When a free-standing (010) film of 6 cation layers cut from antipolar orthorhombic (Pbca) HfO2 (indexed on a 10.0 × 5.2 × 5.0 Å cell, with 2 H2O taken up on each face per 50 Å² cell) is calculated with one-shot HSE06 on r2SCAN+rVV10 orbitals and geometries (remark: not checked against measurements; sensitive to the arrangement of H; the k-mesh can miss a band edge), the E_vac − E_CBM(bulk) averaged over both faces is 1.79 eV.

When a freestanding (111)-oriented Hf0.5Zr0.5O2 thin film 6 cation layers thick, cut from the ferroelectric orthorhombic Pca2_1 phase (polar c axis, layer-by-layer Hf/Zr ordering, OH⁻ and H⁺ adsorbed on the positive and negative faces respectively, each at 1 per 45 Å²) is calculated with r2SCAN+rVV10 (remark: not checked against measurements; sensitive to the arrangement of H; the k-mesh can miss a band edge), the E_vac − E_CBM(bulk) at the positive polar face is 2.48 eV and the electron affinity E_vac − EC (bulk EC, surface with negative bound polarization charge) is 1.84 eV.